Simulation summary

We ran DFT-PBEsol on the (100) face of BaCuSe2 in P4/nmm (9.1-Å-thick slab) and found that its surface formation energy is 0.56 J/m^2.